Computed values

otherwise H-covered Si(110), gain peak (mostly the Ge-H stretch of GeH bonded to Ge and two Si) in the infrared difference spectrum (after less before, reacting groups only, field normal to the surface, 20 cm-1 line width) of the step SiH2Cl2(g) → SiHCl2* + H* (at two bonded surface atoms (bare Ge and bare Ge)), 1.3 nm² cell
functional: r2SCAN+rVV10
remark: not checked against measurements; this method's intensities are noisy on Si and Ge, and weak ones by twofold or more; the product may have lower forms
per-cell gain in infrared absorption intensity, given as that of one equally tall line: 9.3 km/mol

hydroxylated monoclinic HfO2(-111), with 2.3 terminal OH and 2.3 bridging OH per nm², gain peak (mostly the antisymmetric C-H stretch of CH3 bonded to C) in the infrared difference spectrum (after less before, reacting groups only, field normal to the surface, 20 cm-1 line width) of the step OH* + EtSH → SEt* + H2O, 1.3 nm² cell
functional: r2SCAN+rVV10
remark: not checked against measurements; the product may have lower forms
per-cell gain in infrared absorption intensity, given as that of one equally tall line: 21 km/mol

hydroxylated (0001) surface of α-Al$_2$O$_3$ at a bridging OH coverage of 15.3 nm⁻², gain peak (mostly the umbrella of CH3 bonded to Si; the lower in wavenumber of 2 such) in the infrared difference spectrum (after less before, reacting groups only, field normal to the surface, 20 cm-1 line width) of the step O-H* + SiMe3Cl → O-SiMe3* + HCl, 1.4 nm² cell
functional: r2SCAN+rVV10
remark: not checked against measurements; the product may have lower forms
per-cell gain in infrared absorption intensity, given as that of one equally tall line: 5.4 km/mol

amorphous SiO$_2$ with a surface OH density of 4.1 nm⁻², gain peak (mostly the Si-H stretch of SiH3 bonded to O; the 2nd highest in wavenumber of 3 such) in the infrared difference spectrum (after less before, reacting groups only, field normal to the surface, 20 cm-1 line width) of the step O-H* + SiH3(NiPr2) → O-SiH3* + HNiPr2, 1.5 nm² cell
functional: r2SCAN+rVV10
remark: not checked against measurements; one small patch, and a learned potential made the glass; the product may have lower forms
per-cell gain in infrared absorption intensity, given as that of one equally tall line: 3.9 km/mol